First-principles data

* RbBi (space group P21/c): r2SCAN+rVV10 shortest Bi–Bi distance 3.02 Å, nearest-neighbour Rb–Bi distance 3.70 Å